A surface Pd atom (bonded to 9 Pd, and to W of the adsorbate; 0.1 Å below the adsorbate-free surface's top heavy atom; one of 2 alike) beside the adsorbed product of the step WCl5 → WCl4* + Cl* on bare Pd(111) slab (adsorption density 0.95 nm⁻²) was studied in PBEsol ΔSCF on r2SCAN+rVV10 geometries (remark: its lab check passed, but had no case like this; the product may have lower forms), where its Pd 3d5/2 binding energy (referenced to the Fermi level, calibrated to one measured line) equals 335.83 eV and its XPS chemical shift of Pd 3d5/2 from the substrate component equals 0.74 eV.